Simulation summary

With r2SCAN, we obtain for Sc9In3O2 (P-3m1, No. 164) an interstitial electron count per f.u. of 0.40.
With r2SCAN, we obtain for RbF2 (I4/mmm, No. 139) a formation enthalpy of -2.04 eV/atom.
Calculations on Ag5CrBr8 (Cmmm, No. 65) with r2SCAN+U+rVV10 yield an effective density of states in the valence band at 300 K of 2.5e+19 cm^-3, an energy offset ΔE to the next same-spin valence band of 0.01 eV and a magnitude of the VBM offset between spin channels of 0.05 eV.
With r2SCAN+rVV10, we obtain for Tl4SmY3S8 (R-3m) a conduction-band effective mass of 0.94 mₑ.
Calculations on EuPdTl2 (Cmcm, No. 63) with r2SCAN yield a magnitude of the Eu spin magnetic moment with spin-orbit coupling of 6.80 Bohr magnetons and a net spin moment μS from a spin-orbit calculation of 7.07 μB per formula unit.
Calculations on HgSe (P42/mnm) with r2SCAN+rVV10 yield a computed SOC-corrected band gap of 0.00 eV. In the lab, HgSe (F-43m) shows a band gap of 0.0 eV (zero-gap material).
With r2SCAN+rVV10, we obtain for PdPtBi6 (R-3, No. 148) a bulk resistivity times mean free path along the axis where the product is largest of 17.3 ×10⁻¹⁶ Ω m².
Calculations on Sn-119 Moessbauer spectrometry of Ca2Au7Sn (P-4m2, No. 115) with r2SCAN yield a tin isomer shift referenced to SnO2 or CaSnO3 of 2.05 mm/s, a Sn quadrupole splitting of 0.63 mm/s, an electric field gradient Vzz at Sn of -7.57 ×10²¹ V/m² and a Sn quadrupolar asymmetry parameter ηQ of 0.00.
Calculations on Hg2(CN2)Cl2 (P2_1/c, No. 14) with r2SCAN + spin-orbit coupling yield a spin splitting ΔEVB of 0.00 meV, a spin-splitting coefficient αVB of 0.00 eV Å, a conduction band spin-splitting energy of 0.00 meV and a spin-splitting coefficient α for conduction electrons of 0.00 eV Å.
Calculations on C8H4N4S2 (P2_1/c, No. 14) with r2SCAN+rVV10 yield a conduction-band effective mass of 2.00 mₑ.
Calculations on Sn6AsSe3S2 (C2/m) with r2SCAN+rVV10 yield a B0 of 58 GPa.
Calculations on YVPd6 (P4/mmm) with r2SCAN yield a ⟨q_Bader⟩(Y) of 1.72 e, a ⟨q_Bader⟩(V) of 1.28 e and a ⟨q_Bader⟩(Pd) of -0.50 e.
Calculations on LaTiIr2Al (I-4m2, No. 119) with r2SCAN yield a nearest-neighbour bond length d(Ir–Al) of 2.55 Å, a nearest-neighbour bond length d(Ti–Ir) of 2.55 Å and a nearest-neighbour bond length d(La–Ir) of 3.20 Å.
Calculations on BaMg2NiGa (P4/mmm, No. 123) with r2SCAN yield an optical dielectric constant (real part, 633 nm) of 13 and an ε″(633 nm) of 18.
With r2SCAN+U, we obtain for Tl3CrF6 (P2_1/c, No. 14) a conduction-band effective mass of 0.65 mₑ.
Calculations on elpasolite Rb2NaCrF6 with HSE06 yield a max. abs. magnetic moment per Cr atom (within atomic spheres) of 2.44 Bohr magnetons.
Calculations on Rb2PuF7 (C2/c) with HSE06 yield a computed minimum direct band gap of 3.26 eV.
With r2SCAN+rVV10, we obtain for Ac3AuSiS7 (P63) a formation enthalpy of -1.90 eV/atom.
With r2SCAN+rVV10, we obtain for La4Y3S8 (C2/m, No. 12) a single-crystal elastic constant C44 of 26.5 GPa, a single-crystal elastic constant C55 of 28.6 GPa, a single-crystal elastic constant C66 of 29.9 GPa, a single-crystal elastic constant C15 of -1.2 GPa, a single-crystal elastic constant C25 of 0.1 GPa and a single-crystal elastic constant C35 of -0.7 GPa.
With r2SCAN+rVV10, we obtain for Cd5O4(OH)2 (P-3m1) a formation enthalpy of -1.25 eV/atom.
With r2SCAN+U+rVV10, we obtain for Al2TiI6Br2 (C2/m, No. 12) a mh* (3° from c) of 31 mₑ.
With r2SCAN, we obtain for Y3MgIr2PdZn2 (Amm2) a single-crystal elastic constant C44 of 33.9 GPa, a single-crystal elastic constant C55 of 48.5 GPa and a single-crystal elastic constant C66 of 50.3 GPa.
Calculations on C16H6F4N4 (P2_1/c, No. 14) with r2SCAN+rVV10 yield a formation enthalpy of -0.06 eV/atom.
Calculations on SrAg7Zn5 (Imm2, No. 44) with r2SCAN yield a Sr 4d partial density of states at the Fermi level per eV per Sr atom of 0.64, an Ag 4d partial density of states at the Fermi level per eV per Ag atom of 0.039 and a Zn 3d partial density of states at the Fermi level per eV per Zn atom of 0.007.
Calculations on NbRh2Pt6 (P4_2/mnm, No. 136) with r2SCAN yield an ε″ (interband, 0.5 eV) of 117, an ε″ (interband, 0.75 eV) of 75, an ε″ (interband, 1 eV) of 58, an ε″ (interband, 1.25 eV) of 44, an ε″ (interband, 1.5 eV) of 42 and an ε″ (interband, 2 eV) of 32.
Calculations on Y8NiPd2 (C2/m) with r2SCAN (remark: metallic, and in good metals electrons carry most of the heat) yield a Pugh's ratio B/G of 2.50, a longitudinal speed of sound of 3.87 km/s, a transverse sound velocity of 1.98 km/s, an average elastic wave velocity vm of 2.21 km/s, a ΘD of 222 K and a glass limit of κ_lat of 0.49 W/(m K).
Calculations on Ba3MnO5 (I4/mcm, No. 140) with r2SCAN+U yield a computed energy gap of 1.36 eV.
With r2SCAN, we obtain for MgCrPd6 (P4/mmm) a B0 of 155 GPa.
With r2SCAN, we obtain for Pd2Au (I4/mmm, No. 139) a Pd 4d partial density of states at the Fermi level per eV per Pd atom of 1.53 and an Au 5d partial density of states at the Fermi level per eV per Au atom of 0.31.
Calculations on BaFeAl4 (Pmma) with r2SCAN yield a plasma energy ħω_p of 2.29 eV, an rms electron group velocity at EF of 2.72 ×10⁵ m/s, a bulk resistivity × electron mean free path of 28.1 ×10⁻¹⁶ Ω m², a lowest plasma frequency ωp of 1.41 eV, a maximum Drude plasma frequency of 2.66 eV and an electrical resistivity times electron mean free path (ρ·λ) for transport along the best axis of 20.7 ×10⁻¹⁶ Ω m².
Calculations on PaSnCl6 (R-3, No. 148) with r2SCAN+rVV10 yield a formation enthalpy of -1.85 eV/atom.
With r2SCAN+rVV10, we obtain for AgTa4Se6S2 (C2/m, No. 12) an average atomic basin volume of silver from Bader analysis of 18.9 Å^3, an average atomic basin volume of tantalum from Bader analysis of 13.8 Å^3, an average atomic basin volume of selenium from Bader analysis of 25.4 Å^3 and an average atomic basin volume of sulfur from Bader analysis of 23.7 Å^3.